YRuZn4 (#216), V_Y^{0} center, 24-atom cell
functional: HSE06
density of states within about 0.4 eV of the Fermi energy: 0.583 states/eV per atom

La2Ir4NiGe3 (#115), Au_Ir center (site 1 of 3), 1 in 12
functional: EV93
density of states within about 0.4 eV of the Fermi energy: 0.700 states/eV per atom